Calculated properties

| Formula | Space group | System | Method | Calculated minimum vertical band gap [eV] |
|---|---|---|---|---|
| TiGeO4 | P-421m | -0.75% biaxial strain in the (001) plane | r2SCAN | 1.958 |